[HSE06 + transition-state theory with a kT/h prefactor] C dangling bond (backed by three Si, a C adatom over a second-layer C) near the interface of nitrided SiO2 on the polar faces of 4H-SiC, 0.5 Å into the amorphous SiO2 from interface 1, the Si face, (0001), of 4H-SiC against nitrided SiO2, total charge +1, reaction: C-H + H on an anion → bare C + H2 (remark: one path at one site in one model; the bonds that change differ from those named; an end point may not be fully relaxed; more than one step, with one saddle converged; this method missed its lab check): base-10 logarithm of the reverse rate constant (s⁻¹) including zero-point energy at 125 °C = 0.8, base-10 logarithm of the reverse rate constant (s⁻¹) including zero-point energy at 400 °C = 6.0
[HISS + transition-state theory with a kT/h prefactor] O-vacancy defect near the Al2O3–In0.5Ga0.5As(001) (cation-terminated) interface, 2.0 Å into the amorphous Al2O3 from interface 1, the upper cation-terminated (001) face of In0.5Ga0.5As against Al2O3, total charge +1, reaction: H in the O vacancy → the vacancy + H on a nearby anion (remark: one path at one site in one model; the products have a lower arrangement; not checked against measurements): base-10 logarithm of the reverse rate constant (s⁻¹) including zero-point energy at 125 °C = 10.8, base-10 logarithm of the reverse rate constant (s⁻¹) including zero-point energy at 400 °C = 11.9
[HISS + transition-state theory with a kT/h prefactor] N vacancy near the interface of a Si3N4 layer on the polar faces of Al0.25Ga0.75N, 1.4 Å into the Al0.25Ga0.75N from interface 1, the metal face, (0001), of Al0.25Ga0.75N against Si3N4, total charge +1, reaction: the N vacancy + H2 → 2 H on its cations (remark: one path at one site in one model; not checked against measurements): base-10 logarithm of the reverse rate constant (s⁻¹) including zero-point energy at 125 °C = -14.5, base-10 logarithm of the reverse rate constant (s⁻¹) including zero-point energy at 400 °C = -3.1
[r²SCAN+rVV10 + transition-state theory with a kT/h prefactor] a Ga dangling bond (backed by three N) near the interface of Al2O3 on Al0.25Ga0.75N(0001), 0.9 Å into the Al0.25Ga0.75N from interface 1, the Ga face, (0001), of Al0.25Ga0.75N against Al2O3, total charge 0, reaction: Ga• + HCl → Ga-Cl + H (remark: one path at one site in one model; the released atom ends up bonded, not free; not checked against measurements): base-10 logarithm of the reverse rate constant (s⁻¹) including zero-point energy at 125 °C = 4.1, base-10 logarithm of the reverse rate constant (s⁻¹) including zero-point energy at 400 °C = 7.9
[HSE06 + transition-state theory with a kT/h prefactor] Si4O5N2 on Si(001), Si dangling bond (backed by three Si, a model of the Pb1 centre) near the interface, 1.0 Å into the Si from interface 2, total charge 0, reaction: Si-H → bare Si + H in a nearby bond (remark: one path at one site in one model; the products have a lower arrangement; this method missed its lab check): base-10 logarithm of the reverse rate constant (s⁻¹) including zero-point energy at 125 °C = 9.3, base-10 logarithm of the reverse rate constant (s⁻¹) including zero-point energy at 400 °C = 11.0
[r²SCAN+rVV10 + transition-state theory with a kT/h prefactor] Ge dangling bond back-bonded to three Ge atoms near the GeO2/Ge(001) interface, 1.5 Å into the Ge from interface 2, total charge 0, reaction: Ge• + HF → Ge-F + H (remark: one path at one site in one model; the released atom ends up bonded, not free; more than one step, with one saddle converged; not checked against measurements): base-10 logarithm of the reverse rate constant (s⁻¹) including zero-point energy at 125 °C = 5.2, base-10 logarithm of the reverse rate constant (s⁻¹) including zero-point energy at 400 °C = 8.6
[RPBE + transition-state theory with a kT/h prefactor] SiO2 on fully strained Si0.75Ge0.25(001) (a∥ = a_Si), Si dangling bond (backed by two Si and one Ge, a model of the Pb1 centre) near the interface, 1.0 Å into the Si0.75Ge0.25 from interface 1, total charge 0, reaction: Si-H + H2O → Si-OH + H2 (remark: one path at one site in one model; the products have a lower arrangement; not checked against measurements): base-10 logarithm of the reverse rate constant (s⁻¹) including zero-point energy at 125 °C = -3.4, base-10 logarithm of the reverse rate constant (s⁻¹) including zero-point energy at 400 °C = 3.5
[HISS + transition-state theory with a kT/h prefactor] non-defective O site near the a-Al2O3/In2O3(001) (bixbyite) interface, 0.1 Å into the amorphous Al2O3 from interface 1, total charge +1, reaction: O-H → H on another O, sought towards the channel's middle (remark: one path at one site in one model; not checked against measurements): base-10 logarithm of the reverse rate constant (s⁻¹) including zero-point energy at 125 °C = 4.5, base-10 logarithm of the reverse rate constant (s⁻¹) including zero-point energy at 400 °C = 8.1